Computed values

clean Pt(111), one impact of a neutral 14.3 eV Xe atom, θ<sub>i</sub> = 45° from the normal, impact parameters b<sub>1</sub> = 0.88 Å and b<sub>2</sub> = 1.29 Å (both top-layer Pt), T<sub>s</sub> = 0 K, depth = 0 at the topmost host atom, negative above by r2SCAN molecular dynamics (remark: one trajectory, not a mean) → slab KE at t = 1.3 fs 0.00 eV, slab KE at t = 16.5 fs 0.00 eV, slab KE at t = 30.6 fs 0.00 eV, slab KE at t = 44.8 fs 0.00 eV, slab KE at t = 59.1 fs 0.01 eV, slab KE at t = 73.9 fs 0.14 eV
clean W(100), one impact of a neutral 15 eV He atom, normal incidence, impact parameters 0.77 Å to top-layer W and 1.23 Å to W at depth 1.5 Å, slab at 0 K, depth measured from the topmost host atom, positive inward by r2SCAN molecular dynamics (remark: one trajectory, not a mean) → slab KE at t = 0.5 fs 0.00 eV, slab KE at t = 2.9 fs 0.00 eV, slab KE at t = 5.3 fs 0.00 eV, slab KE at t = 7.8 fs 0.00 eV, slab KE at t = 11.1 fs 0.16 eV, slab KE at t = 14.1 fs 0.51 eV